{"formula": "ZrPt2S2Se4", "sg": "Cm", "xc": "PET-OMat-S+D3(BJ) (machine-learned potential)", "remark": "without LO-TO splitting", "ω_max(Γ) [1/cm]": 355}
{"formula": "CrVMoN3", "sg": "P3m1", "xc": "DFT-LDA", "mean density of states in a window of roughly ±0.2 eV centred on EF [states/eV per atom]": 0.608, "spin polarisation of the electronic states near the Fermi level [%]": -1.70, "highest spin moment of any atom [μB]": 1.566}
{"formula": "SrCa3Ru2Ga2", "sg": "Cm", "case": "+1.12% shear strain between [010] and [100]", "xc": "DFT (r2SCAN)", "mean density of states in a window of roughly ±0.4 eV centred on EF [states/eV per atom]": 0.637, "E_strained − E_unstrained [meV atom⁻¹]": 0.226, "τ [GPa]": 0.207}
{"formula": "MgCu₂SiS₂Se₂", "sg": "C2", "xc": "PET-MAD-S 1.6 (machine-learned potential)", "formation enthalpy [eV atom⁻¹]": -0.75}
{"formula": "infinite-layer SrCuO₂", "case": "-3.6% biaxial strain in the (100) plane", "xc": "DFT (r2SCAN)", "mean density of states in a window of roughly ±0.2 eV centred on EF [states/eV per atom]": 0.175, "⟨vF⟩ [10⁵ m/s]": 6.827, "E_strained − E_unstrained [meV atom⁻¹]": 26.11, "mean in-plane stress σ∥ (positive = tensile) [GPa]": -9.520}
{"formula": "Cd₅Zn₂S₆Se", "sg": "R3m", "xc": "AK13", "calculated direct band gap [eV]": 2.687}
{"formula": "Pd₄MnNi₄", "sg": "I4/mmm", "xc": "DFT (PBEsol)", "mean atomic volume [Å³ per atom]": 12.6}
{"formula": "Os₂Fe₄GaSn", "sg": "Amm2", "case": "-1.2% biaxial strain in the (010) plane", "xc": "rVV10", "mean density of states in a window of roughly ±0.2 eV centred on EF [states/eV per atom]": 0.995, "spin polarisation of the electronic states near the Fermi level [%]": -21.08, "highest spin moment of any atom [μB]": 2.085}
{"formula": "HfFeAl₅", "sg": "P4/mmm", "case": "at 2.5 GPa", "xc": "hybrid DFT (HSE06)", "mean density of states in a window of roughly ±0.2 eV centred on EF [states/eV per atom]": 0.278}
{"formula": "Pb₇S₅Se₂", "sg": "R3̄m", "case": "at 6 GPa", "xc": "DFT (PBEsol)", "mean atomic volume [Å³ per atom]": 24.3}
{"formula": "In₄Bi", "sg": "P3̄m1", "xc": "DFT (PBEsol)", "formation enthalpy [eV atom⁻¹]": 0.02}
{"formula": "TiW2Al6", "sg": "C222", "case": "at 9 GPa", "xc": "vdW-DF", "mean density of states in a window of roughly ±0.2 eV centred on EF [states/eV per atom]": 0.779}
{"formula": "Fe₃Co₃Pt₂", "sg": "Pmm2", "xc": "MACE-MPA-0 (machine-learned potential)", "remark": "without LO-TO splitting", "ω_max(Γ) [1/cm]": 298}
{"formula": "SrCaF4", "sg": "P4/mmm", "case": "-3% biaxial strain in the (001) plane", "xc": "hybrid DFT (HSE06)", "perpendicular strain ε⊥ along the (001) normal [%]": 1.906}
{"formula": "CaAl₂Te₄", "sg": "I422", "xc": "PET-OMat-S (machine-learned potential)", "compression modulus [GPa]": 25}
{"formula": "Ti₂WCo₆Ni₃", "sg": "R3m", "xc": "SevenNet-l3i5 (machine-learned potential)", "elastic modulus C44 [GPa]": 51.45, "Poisson's ratio (Voigt–Reuss–Hill average)": 0.356, "aggregate compressional wave velocity VP [km s⁻¹]": 5.460, "aggregate shear-wave velocity VS [km s⁻¹]": 2.583, "Debye temperature from elastic wave velocities [K]": 381.6}
{"formula": "NaMg₂InSe₄", "sg": "Aem2", "xc": "PET-MAD-S 1.6+D3(BJ) (machine-learned potential)", "mean atomic volume [Å³ per atom]": 27.7}
{"formula": "Ba₄Hf₃S₁₀", "sg": "I4/mmm", "xc": "DFT (PBEsol)", "calculated direct band gap [eV]": 0.825}
{"formula": "Zr3Ni2Si3Ge", "sg": "Cm", "xc": "hybrid DFT (HSE06)", "formation enthalpy [eV atom⁻¹]": -0.89}
{"formula": "NbV5C3", "sg": "P31m", "xc": "PET-OMAD-S (machine-learned potential)", "formation enthalpy [eV atom⁻¹]": -0.52}
{"formula": "Mn₂CuAl₂Ga", "sg": "I4/mmm", "xc": "DFT (PBEsol)", "calculated energy band gap [eV]": 0.00}
{"formula": "Ba₄GeBr₁₀", "sg": "I4/m", "xc": "hybrid DFT (HSE06)", "calculated density [g/cm³]": 4.349, "mean NN distance [Å]": 3.187, "unit-cell edge length a [Å]": 11.96, "c [Å]": 7.584, "average nearest-neighbor distance at the 8-coordinate Ge site [Å]": 3.108}
{"formula": "Y3PSb2", "sg": "P-3m1", "xc": "LAK", "remark": "doubtful: it includes the strain energy of another functional's geometry", "formation enthalpy [eV atom⁻¹]": -1.36}
{"formula": "ordered W₀.₅Mo₀.₅S₀.₅Se₁.₅", "sg": "P2₁/m", "case": "at 0.5 GPa", "xc": "r2SCAN+D3(BJ)", "remark": "doubtful", "effective mass of electrons [m_0]": 0.83}